Calculated properties

Ba3AlO (Pm-3m, No. 221) by r²SCAN => maximum atomic magnetic moment μ_max 0.33 Bohr magnetons, net magnetization 0.05 T, Fermi-level spin polarization magnitude 42 %, energy of the lowest non-ferromagnetic order relative to the ferromagnetic state 18 meV per magnetic atom
Ba16FeGe15Si16 (R3, No. 146) by r²SCAN => maximum atomic magnetic moment μ_max 2.84 Bohr magnetons, net magnetization 0.00 T, energy of the lowest non-ferromagnetic order relative to the ferromagnetic state -9 meV per magnetic atom
Y2In (P63/mmc, No. 194) by r²SCAN (remark: the magnetic order is undecided) => maximum atomic magnetic moment μ_max 0.34 Bohr magnetons, net magnetization 0.00 T, Fermi-level spin polarization magnitude 0.00 %, energy of the lowest non-ferromagnetic order relative to the ferromagnetic state -3 meV per magnetic atom
Bi7CoGa16S32 (I4, No. 79) by r²SCAN => maximum atomic magnetic moment μ_max 2.29 Bohr magnetons, net magnetization 0.02 T